First-principles data

We ran hybrid DFT (HSE06) on Zr substituting for La (14-fold site) in La2In3Al (space group Fmmm) (1 in 12) and found that its electronic density of states near the Fermi level (within about 0.4 eV) is 0.385 states/eV per atom.
When zirconium substituting for tungsten (next to 1 Ge and 9 Si) in orthorhombic GeMoSi7W3 (space group Imm2) (1 in every 9 substituted) is calculated with optB88-vdW, the electronic density of states near the Fermi level (within about 0.4 eV) is 0.216 states/eV per atom.
We ran DFT (PBEsol) on vanadium substituting for niobium in cubic F6FeNb (space group Fm-3m) (1 in every 4 substituted) and found that its electronic density of states near the Fermi level (within about 0.4 eV) is 0.602 states/eV per atom, its spin polarization near the Fermi level is -55.40 %, its net magnetic moment of the simulation cell (spin only) is 15.54 Bohr magnetons and its highest spin moment of any atom is 3.565 Bohr magnetons.
When a neutral germanium-on-gallium antisite defect in tetragonal Ca5GaGe2 (space group I4/mcm) (supercell size: 32 atoms) is calculated with rVV10 (remark: doubtful: the average over energy may be far from the value at the Fermi level itself, and can even change the other way), the electronic density of states near the Fermi level (within about 0.4 eV) is 0.619 states/eV per atom.